{"compound": "gaseous Y(OMe)2", "system": "name: dimethoxoyttrium", "method": "binary-encounter-Bethe (BEB) theory on Hartree-Fock orbitals with an ωB97M-V threshold", "remark": "not checked against measurements; Hartree-Fock's electronic state may differ from DFT's", "Maxwellian electron-impact ionization rate coefficient at Te = 2 eV [m³/s]": 2.9e-15, "Maxwellian electron-impact ionization rate coefficient at Te = 3 eV [m³/s]": 1e-14, "Maxwellian electron-impact ionization rate coefficient at Te = 5 eV [m³/s]": 3.5e-14, "Maxwellian electron-impact ionization rate coefficient at Te = 10 eV [m³/s]": 1.2e-13}
{"compound": "O vacancy holding two H in amorphous In-Ga-Zn oxide (In:Ga:Zn = 4:2:3)", "method": "r2SCAN", "remark": "a learned potential made the glass; not checked against measurements; in r2SCAN it would probably ionise first at some sites", "spread (1σ) over sites in the smallest single-hop diffusion barrier of H among the cations, charge state 0 [eV]": 0.37}
{"compound": "gallium atom replacing selenium in a free-standing 2H-MoSe₂ monolayer", "method": "dielectric-dependent range-separated hybrid r²SCAN", "lowest-energy charge state for a mid-gap Fermi level [e]": 0.00, "largest stable q (signed) [e]": 1, "most negative stable charge state [e]": -1}
{"compound": "initially bare Ge(100), with buckled dimers (p(2×2)), after adsorbing 18.8 O per nm²", "system": "1.28 nm² cell", "method": "r²SCAN+rVV10", "remark": "a rebuilt layer, which a real surface needn't reach", "mean Bader charge before the modification, lifted surface Ge bonded to 2 O of the added atoms [e]": -0.06, "mean net Bader charge after modification, lifted surface Ge atoms bonded to 2 added O atoms [e]": 1.40}
{"compound": "MgO:Be (rock salt, 1 Be_Mg in 16 f.u.)", "system": "(111) film clamped to the lattice of NbN, space group Cm, pseudocubic axes a ≤ b ≤ c", "method": "LDA", "remark": "the same calculation in r2SCAN+rVV10 missed its lab check; r2SCAN+rVV10 missed a lab check of how strain shifts anatase's soft mode", "soft phonon frequency for polarization along a [1/cm]": 325, "ω_soft (E ∥ b) [1/cm]": 325, "soft-mode frequency ωs in the c direction [1/cm]": 325, "soft-mode share of the a-axis lattice permittivity": 0.12, "fraction of the b-axis ionic permittivity due to the soft mode": 0.12, "soft-mode fraction of the ionic dielectric constant along c": 0.12}
{"compound": "amorphous SiO₂ with 4.1 OH groups/nm²", "system": "I atom (bonded to Hf; I-Hf 2.69 Å; one of 2 alike) of intact adsorbed HfI4, coverage 0.69 per nm²", "method": "r²SCAN ΔSCF on r²SCAN+rVV10 geometries", "remark": "not checked against measurements; one small patch, and a learned potential made the glass; the surface is metastable, as it has a lower form", "I 3d5/2 CLS vs. Hf-bonded I in gas-phase HfI₄ [eV]": -1.58, "initial-state contribution to the I 3d5/2 core-level shift relative to I bonded to Hf in gas-phase HfI₄ [eV]": -0.96, "I 3d5/2 BE shift due to final-state effects, referenced to I bound to Hf in HfI₄ vapor [eV]": -0.62}
{"compound": "O-decorated interface (2.8 O/nm²) between two (110)-oriented C11b MoSi₂ crystals", "system": "listed from the bottom up, close-packed rows parallel", "method": "LAK + Landauer transport", "remark": "the same calculation in r2SCAN missed its lab check on sharp joins of pure metals; an idealized interface; sensitive to the cell, as the crystal has few channels", "specific resistance (resistance × area) [fΩ m²]": 3.10, "electron reflection coefficient R (mean) [%]": 24.4, "conductance per area from the Landauer formula [×10¹⁵ S/m²]": 0.07872}
{"compound": "hydroxylated monoclinic ZrO2(-111), with 4.5 bridging OH per nm², carrying the product of O-H* + MoO2Cl2 → O-MoO2Cl* + HCl", "system": "reaction MoO2Cl* + H2 → MoHOCl(OH)*, 1.33 nm² cell", "method": "ωB97M-V//r²SCAN+rVV10", "remark": "not checked against measurements; the precursor's own reaction is doubtful", "activation barrier relative to the adsorbed state [eV]": 1.88, "ΔE‡ relative to the separated reactants [eV]": 1.67, "reaction energy from the separated reactants to the adsorbed products [eV]": 0.21}
{"compound": "ordered Hf₀.₅Zr₀.₅O₂", "space_group": "Pc, No. 7", "system": "substitutional Ge impurity at the Hf site, polar orthorhombic phase, Hf and Zr in alternate (001) planes, charge -1, spin 1/2, about C1 symmetry, nucleus: Hf with 7 O at 2.07 to 2.26 Å, 3.49 Å from the atom with the most spin", "method": "HSE06", "remark": "this charge is never the stable one", "spin-up minus spin-down electron count in the atom's Voronoi cell [electrons]": 0.007, "d-orbital spin population in the atom's PAW sphere [electrons]": 0.006}
{"compound": "α-Al₂O₃", "space_group": "R3̄c, No. 167", "system": "interstitial Na, in the growth that favours it most, with chemical potentials relative to the elements of -0.23 eV for Na", "method": "r²SCAN with HSE06 band edges", "remark": "a lower state may be missing; not checked against measurements", "formation energy at the VBM for charge state +1 [eV]": -0.47, "formation energy for EF in the middle of the band gap [eV]": 3.59}
{"compound": "ZrN", "space_group": "Fm3̄m, No. 225", "system": "freestanding 0.46 nm (100) film, 2 atomic layers", "method": "r2SCAN", "N(EF) [states/(eV atom)]": 0.490}
{"compound": "interstitial Li at the 180° domain wall on (010) in polar orthorhombic (Pca21) Hf0.5Zr0.5O2", "system": "with the tetragonal pattern reversed and the polar layers in register, which is locally Pbca, cations ordered in planes that alternate along c, charge +1, defect at (0, 0, 0.5) of the non-polar parent's cell, one defect per 53 Å² of wall, wall moving with oxygen crossing the cation plane", "method": "HSE06 on r²SCAN+rVV10 geometries", "remark": "not checked against measurements; uncorrected for its images' field, which can attract the wall", "Eb (wall step through the defect, easier direction) [eV]": 0.821, "Ea for the wall step through the defect, harder direction [eV]": 0.851, "overall energy barrier for the domain wall to pass the defect, easier direction [eV]": 1.008, "overall activation energy for the domain wall to cross the defect, harder direction [eV]": 1.009}
{"compound": "the gas-phase dissociative ionization e⁻ + ZnMe(NCO) → Zn(NCO) + CH3⁺ + 2 e⁻", "method": "r²SCAN-D4//ωB97X-D3(BJ)", "remark": "not checked against measurements", "Eth (thermochemical, 0 K) [eV]": 13.27}
{"compound": "reaction 2/11 Ir(s) + Zn(C2H5)2(g) → 1/11 Ir2Zn11(s) + 3/2 C(s) + 5/2 CH4(g)", "method": "rev-vdW-DF2", "remark": "this method missed its lab check, putting depositions too far uphill", "reaction energy (electronic) [eV]": -2.48, "ΔG_rxn (200 °C, each gas at 1 bar) [eV]": -3.25, "ΔG_rxn (300 °C, each gas at 1 bar) [eV]": -3.39, "ΔG_rxn (400 °C, each gas at 1 bar) [eV]": -3.53}
{"compound": "the gas-phase reaction Ir(Me-amd)(chd) + H2 → IrH(chd) + HMe-amd", "system": "Me-amd: N,N'-dimethylacetamidinato, chd: 1,3-cyclohexadiene", "method": "ωB97M(2)//PBE0-D3(BJ)", "remark": "not checked against measurements; the saddle lies below the separated products; oxidative addition wasn't searched", "ΔH‡ (298 K), one step, relative to separated reactants [kJ mol⁻¹]": 57.7}
{"compound": "surface reaction CCHCHCHCH(C)O* + O* ⟶ CCHCCHCH(C)O* + OH* on the Ru(101̄5) slab", "method": "rev-vdW-DF2", "remark": "a much lower path may exist", "C-H separation at the saddle point for the dissociating bond [Å]": 1.34, "transition-state H–O distance for the bond being formed [Å]": 1.36, "absolute value of the transition-state imaginary frequency, frozen slab [1/cm]": 1433, "net Bader charge on the adsorbate in the activated complex [e]": -2.35, "ZPVE correction to the forward barrier height [eV]": -0.17}
{"compound": "gas-phase dissociative electron attachment e⁻ + TaCl4(OtBu) → TaCl4 + OtBu⁻", "method": "PBE0-D3(BJ)//ωB97X-D3(BJ)", "remark": "not checked against measurements", "Eth (thermochemical, 0 K) [eV]": 2.51}
{"compound": "4H-SiC", "space_group": "P6₃mc, No. 186", "system": "Sb–vacancy pair moving on the Si sublattice, path: the lowest for long-range travel, charge -2", "method": "HSE06", "remark": "a rival form or path lies close; the supercell may bias an open shell's anisotropy; not checked against measurements", "strain derivative of the migration barrier for biaxial strain in the (001) plane (tensile positive) [meV/%]": 85, "lower limit over orientations of the slope of hopping barrier versus tensile strain, uniaxial loading along [100] [meV/%]": -47, "highest change in migration barrier per unit tensile strain over all orientations, uniaxial stress along [100] [meV/%]": 195}
{"compound": "isolated slab with 6 metal-atom layers built from bulk P42/nmc HfO₂ in the (101) orientation", "system": "indexed on a 3.6 × 3.6 × 5.2 Å cell, bare, doped with 1 Ce for Hf per 45 Å² cell, dopants in the outermost cation layer", "method": "PBEsol on r²SCAN+rVV10 geometries", "remark": "not checked against measurements; the doped film is only metastable", "solution energy (taking up fluorite CeO2 and giving off monoclinic HfO2) [eV per Ce]": -0.768, "ΔE_vac(doped) − ΔE_vac(undoped) with ΔE_vac taken as dopant-side face minus far face [eV]": -0.41}
{"compound": "isolated slab with 5 metal-atom layers built from bulk P42/nmc HfO₂ in the (101) orientation", "system": "indexed on a 3.6 × 3.6 × 5.2 Å cell, with 1 HCl taken up on each face per 45 Å² cell", "method": "r²SCAN on r²SCAN+rVV10 geometries", "remark": "not checked against measurements", "specific surface energy (mean of both faces, relative to the crystal and free HCl at 0 K) [J/m2]": 0.58, "energy with respect to the bulk monoclinic (P21/c) phase and isolated HCl at 0 K [meV per cation]": 309.0, "relative energy of the parent bulk polymorph, referenced to bulk monoclinic P21/c [meV per cation]": 147.5, "ΔE per adsorbed HCl with respect to the clean film (negative when adsorption is favored) [eV]": -2.056}
{"compound": "clean rutile SnO₂(110) surface", "system": "reaction Sn* + NbF5(g) → [1 Nb in Sn's place, with 1 F adsorbed]* + SnF4(g) at a top Sn atom (originally bonded to 5 O), 1.29 nm² cell", "method": "ωB97M-V//r²SCAN+rVV10", "remark": "not checked against measurements; sensitive to the slab's thickness", "ΔE_rxn of the conversion [eV]": 0.55}
{"compound": "the gas-phase reaction Sc(NiPr2)3 → ScH(NiPr2)2 + iPrN=CMe2", "method": "ωB97M-V//PBE0-D3(BJ)", "remark": "not checked against measurements", "ΔH(298 K) of reaction [kJ mol⁻¹]": 172.5, "Gibbs free energy of reaction at 298 K and 1 bar [kJ mol⁻¹]": 105, "Gibbs free energy of reaction at 500 K and 1 bar [kJ mol⁻¹]": 58, "Gibbs free energy of reaction at 700 K and 1 bar [kJ mol⁻¹]": 12}
{"compound": "beta-Ga₂O₃", "system": "substitutional Hg impurity at the Ga site, on the Ga site with 6 O neighbours at a mean 2.00 Å, net spin 1 μB at charge 0 and 0 μB at charge -1", "method": "r2SCAN", "remark": "such values missed their lab check", "emission linewidth at 0 K for electron capture by the 0 charge state [eV]": 0.47}
{"compound": "amorphous Ta2O5 with 4.7 OH per nm²", "system": "HfCl4 adsorbed on a full inhibitor layer of ethanol (bound by EtOH + OH* → C2H5O* + H2O; 4.7 per nm²), 1.27 nm² cell", "method": "optB88-vdW//r²SCAN+rVV10", "remark": "not checked against measurements; one patch of a glass that a learned potential made; the slab has a lower form", "adsorption energy for molecular (undissociated) adsorption, negative if favourable [eV]": -0.58}
{"compound": "a-Si₃N₄ with 4.3 NH₂/nm² and 4.3 NH/nm²", "system": "reaction C4H7O2* + H* → nPrCOOH at a full inhibitor layer of butanoic acid (bound by nPrCOOH + NH2* → C4H7O2* + NH3; 4.3 per nm²), 1.16 nm² cell", "method": "rev-vdW-DF2//r²SCAN+rVV10", "remark": "r2SCAN+rVV10 missed its lab check on layers' densities and losses; a higher saddle may lie on the way; its edge-sharing tetrahedra may be unusually reactive; one patch of a glass that a learned potential made; the slab has a lower form", "reaction barrier [eV]": 2.60}
{"compound": "the third transition state in the aqueous cleavage of the Si-N bond of Si(CH3)(NH2)2-NHSiH3 (a cluster model of SiCN) by HF", "system": "3 further explicit waters, etchant at 1 mol/L, associative path; at this point: 2 H transfers", "method": "ωB97M-V/SMD//B3LYP-D4", "WBI of the Si–N bond to the leaving group": 0.78, "IAO-derived charge of the silicon center [e]": 1.68, "net atomic charge of the leaving N from IAO population analysis [e]": -1.17}
{"compound": "gas-phase dissociative electron attachment e⁻ + Sc(OMe)2 → Sc(OMe)⁻ + OCH3", "method": "r²SCAN-D4//ωB97X-D3(BJ)", "remark": "not checked against measurements", "Eth (thermochemical, 0 K) [eV]": 4.12}
{"compound": "a shorted capacitor of tetragonal (P4mm) BaTiO3 (001) between Ir-ended IrAl(001) electrodes", "system": "16 cation planes thick, ending in TiO2 below and BaO above, CsCl-type IrAl strained to fit the film, abrupt single-domain model, polarized away from the top interface, planes counted from the interface that the polarization points away from", "method": "r²SCAN+rVV10", "remark": "not checked against measurements; the electrode is strained by up to 6.2%", "average Bader charge of the cations in cation plane 7 [e]": 1.56, "average Bader charge of the cations in cation plane 8 [e]": 2.28, "average Bader charge of the cations in cation plane 9 [e]": 1.56, "average Bader charge of the cations in cation plane 10 [e]": 2.28, "average Bader charge of the cations in cation plane 11 [e]": 1.56, "average Bader charge of the cations in cation plane 12 [e]": 2.28}
{"compound": "single K atom on freestanding pristine monolayer 1H-MoS₂", "system": "where it lands, in a periodic sheet of 81 atoms", "method": "r²SCAN+rVV10", "remark": "the spin state depends on the k-mesh", "highest occupied level relative to vacuum on the atom side [eV]": -3.37, "lowest unoccupied molecular orbital (LUMO) energy with respect to the vacuum on the atom's side of the sheet [eV]": -3.30}
{"compound": "wurtzite-structure Al₀.₆₇Sc₀.₃₃N with 8.33% of its cation sites occupied by B", "system": "stress-free, one quasi-random Al28Sc16B4N48 cell, uniform polarization reversal through the layered hexagonal structure", "method": "r²SCAN+rVV10", "remark": "this method missed its lab check; real films switch at far lower fields", "Ec,int from the path's maximum slope, forward direction [MV/cm]": 16.7, "ideal coercive field from the steepest point of the switching energy profile, backward [MV/cm]": 21.3}
{"compound": "Ta₂Se", "space_group": "P4/nmm, No. 129", "system": "r2SCAN structure", "method": "r2SCAN", "remark": "without dispersion, so weakly bound layers or chains may lie too far apart", "Sharvin conductance per unit area through the (001) plane [×10¹⁵ S/m²]": 0.203, "Sharvin conductance per unit area through the (100) plane [×10¹⁵ S/m²]": 0.406, "Sharvin conductance per unit area through the (110) plane [×10¹⁵ S/m²]": 0.371, "Sharvin conductance per unit area through the (101) plane [×10¹⁵ S/m²]": 0.393, "Sharvin conductance per unit area through the (111) plane [×10¹⁵ S/m²]": 0.368}
{"compound": "otherwise H-covered Si(001)-2×1 with rebonded SB steps", "system": "reaction Ge2H6(g) → Ge2H5* + H* (dissociative adsorption) at two neighbouring rebonded atoms at a step's foot (bare Si and bare Si), 4.73 nm² cell", "method": "HSE06-D3(BJ)//r²SCAN+rVV10", "remark": "not checked against measurements", "adsorption energy prior to reaction, negative for binding [eV]": -0.63, "energy of the product relative to the separated reactants [eV]": -2.99}